Calculated properties

Hf2Nb4CN5 (space group P3m1), neutral N-on-C antisite, 48-atom cell, from the pure elements by r2SCAN -> E_f -1.64 eV
tetragonal Al₅Ir (space group I4/mcm), neutral iridium interstitial, 48-atom cell, Al-rich by r²SCAN+SOC (remark: doubtful: it includes the strain energy of another functional's geometry) -> E_f 1.53 eV
orthorhombic GaO₆Sc₃ (space group Cmc2₁), neutral vacant oxygen site (site 3 of 4), 40-atom cell, from the pure elements by r2SCAN -> E_f 6.64 eV
monoclinic Al₂InN₇Sc₄ (space group Cm), neutral vacant scandium site (site 4 of 4), 42-atom cell, from the pure elements by r2SCAN -> E_f 9.31 eV
rhombohedral Al₇As₃P₂Sb₂ (space group R3m), neutral aluminum interstitial, 56-atom cell, from the pure elements by LDA (remark: doubtful: it includes the strain energy of another functional's geometry) -> E_f 2.63 eV
NaBaAgSnS4 (space group I-4), neutral Sn vacancy, 32-atom cell, from the pure elements by r2SCAN -> E_f 5.45 eV
rhombohedral AsScSeY (space group R3m), neutral vacant scandium site, 28-atom cell, from the pure elements by LDA (remark: doubtful: it includes the strain energy of another functional's geometry) -> E_f 3.42 eV
trigonal Br₆GePb₂ (space group P-31m), neutral argon interstitial, 27-atom cell, from the pure elements by PET-OMAD-S (machine-learned potential) (remark: doubtful: it includes the strain energy of another functional's geometry) -> E_f 0.93 eV